BeTi (space group Imma, orthorhombic) by DFT (PBE) -> average distance d_avg from Ti to the 12 nearest atoms 2.707 Å
TiAg (space group C2/m) by DFT (PBE) -> average distance d_avg from Ti to the 12 nearest atoms 2.898 Å, average distance d_avg from Ag to the 12 nearest atoms 2.906 Å